First-principles data

gaseous VO(OMe)3⁻, doublet, anion of: trimethoxooxovanadium
functional: ωB97X-D3(BJ)
Hirshfeld charge q(V): 0.47 e
net Hirshfeld charge on the single-atom oxygen ligand of the central vanadium: -0.46 e
q_min (Hirshfeld, one OMe ligand): -0.35 e
most positive Hirshfeld (stockholder) charge on a coordinated methoxy group: -0.33 e
Hirshfeld spin population on the V atom: 0.95
Hirshfeld spin on the terminal O bound directly to the central V: -0.05